Calculated properties

## (PH4)(HI2) [Cm]
HSE results
theoretical E_gap: 4.52 eV

## ScTa2O6 (scandium tantalum oxide) [P321]
r²SCAN results
Sc 3d partial density of states at the Fermi level per eV per Sc atom: 0.39
Ta 5d partial density of states at the Fermi level per eV per Ta atom: 1.09
O 2p partial density of states at the Fermi level per eV per O atom: 0.055

## FeVSe2 (iron vanadium selenide) [P-4m2]
r2SCAN+rVV10 results
Fe 3d orbital occupancy per atom: 6.6
occupied Fe 3d band center relative to the Fermi level: -2.95 eV
V 3d orbital occupancy per atom: 3.9
occupied V 3d band center relative to the Fermi level: -2.29 eV
Se 4p orbital occupancy per atom: 4.5
occupied Se 4p band center relative to the Fermi level: -3.81 eV

## Li4FeVTe2O12 [P1]
HSE results
theoretical E_gap: 2.73 eV